Computed values

r2SCAN gives NSr₆Zn₂ in P2₁/c, #14 an enthalpy of formation of -0.30 eV atom⁻¹. r2SCAN predicts that Ga₁₂Hf in Im-3, #204 has an enthalpy of formation of -0.03 eV atom⁻¹. r²SCAN+U predicts that CsF₆K₂V in P2₁/c, #14 has an enthalpy of formation of -3.14 eV atom⁻¹. r²SCAN+rVV10 predicts that Br₆LiTl₅ in C2/m, #12 has an enthalpy of formation of -1.04 eV atom⁻¹. r2SCAN predicts that AgCa₂S₅U in Cmc2₁, #36 has an enthalpy of formation of -1.68 eV atom⁻¹. r²SCAN+rVV10 predicts that AtBr₄Tl in C2/c, #15 has an enthalpy of formation of -0.38 eV atom⁻¹. r2SCAN gives Fe₂La₃N₃P₂ in I4/mmm, #139 an enthalpy of formation of -1.26 eV atom⁻¹. r2SCAN gives La8Ir5Ag in I-4 an enthalpy of formation of -0.70 eV atom⁻¹. r2SCAN gives CuHo₃Se₇Si in P6₃, #173 an enthalpy of formation of -1.52 eV atom⁻¹. r2SCAN predicts that BaMg2In in Cmcm has an enthalpy of formation of -0.28 eV atom⁻¹. r2SCAN predicts that Pd₄ScZn₅ in P4/mmm, #123 has an enthalpy of formation of -0.54 eV atom⁻¹. r2SCAN gives CdO₄Ru in P2/c, #13 an enthalpy of formation of -1.04 eV atom⁻¹. r2SCAN predicts that Ca₃Ga₂Rh in Pnma, #62 has an enthalpy of formation of -0.54 eV atom⁻¹. r2SCAN predicts that La2Fe12Si7 in P-6 has an enthalpy of formation of -0.23 eV atom⁻¹. r2SCAN predicts that CaMg3Ir in P21/m has an enthalpy of formation of -0.23 eV atom⁻¹. r²SCAN+U predicts that H₂Mn₃O₆ in C2/m, #12 has an enthalpy of formation of -1.72 eV atom⁻¹. r2SCAN gives NbPd7Pt4 in P-1 an enthalpy of formation of -0.24 eV atom⁻¹. r2SCAN predicts that Al₂AuNi in P4/mmm, #123 has an enthalpy of formation of -0.46 eV atom⁻¹. r²SCAN+rVV10 predicts that PoO(OH)2 in P212121 has an enthalpy of formation of -1.10 eV atom⁻¹. r2SCAN gives FeCo2Ni3 in P21/m an enthalpy of formation of -0.01 eV atom⁻¹. r²SCAN+U+rVV10 gives H₇N₂O₅PV in P2₁, #4 an enthalpy of formation of -1.36 eV atom⁻¹. r2SCAN predicts that Au₅PdZn₆ in Cmmm, #65 has an enthalpy of formation of -0.28 eV atom⁻¹. r²SCAN+rVV10 gives Ba₂Na₃PaTe₆ in C2/m, #12 an enthalpy of formation of -1.43 eV atom⁻¹. r2SCAN gives WCoB in P21/m an enthalpy of formation of -0.33 eV atom⁻¹. r²SCAN+U predicts that Fe₂MoO₉Sr₃ in C2/m, #12 has an enthalpy of formation of -2.52 eV atom⁻¹. r2SCAN gives NdNi2B2C in I4/mmm an enthalpy of formation of -0.49 eV atom⁻¹. r²SCAN+rVV10 gives BaMg₂Sb₂ in Pnma, #62 an enthalpy of formation of -0.92 eV atom⁻¹. r²SCAN+rVV10 predicts that La₆RhSe₅ in C2/m, #12 has an enthalpy of formation of -2.01 eV atom⁻¹. r²SCAN+rVV10 predicts that GeLa₃N in Pm-3m, #221 has an enthalpy of formation of -1.07 eV atom⁻¹. r²SCAN+rVV10 predicts that C₃H₅N₉ in P-1, #2 has an enthalpy of formation of 0.10 eV atom⁻¹. r2SCAN predicts that Al₅Pd₆Sc in Cmmm, #65 has an enthalpy of formation of -0.91 eV atom⁻¹. r2SCAN gives HSSc in P-6m2, #187 an enthalpy of formation of -1.57 eV atom⁻¹.